Computed values

compound, case, theory, remark, ALD window upper limit (scan range 50–400 °C) [°C]
"thermal ALD of Pt on Pt(111) from Pt(CH3)3Cp, then CH3CH2I, then H2", "doses: 10 Pa for 2 s then 100 Pa for 10 s then 100 Pa for 10 s, with 5 s purges", a mean-field microkinetic model on r2SCAN+rVV10//rev-vdW-DF2 (worse than guessing on published processes), "this model missed its lab check; the precursor already loosens a ligand as it lands; the model has no sink for the precursor's carbon, so any that stays limits growth; no sign that the precursor is stable; the window has gaps", 400
thermal atomic layer deposition of iridium on Ir(100) with Ir(MeCp)(cod) as precursor and H₂O as co-reactant, "doses: 10 Pa for 2 s then 100 Pa for 10 s, with 5 s purges, cod: 1,5-cyclooctadiene", a mean-field microkinetic model on optB88-vdW//rev-vdW-DF2 (worse than guessing on published processes), "this model missed its lab check; the model has no sink for the precursor's carbon, so any that stays limits growth; no sign that the precursor is stable", 400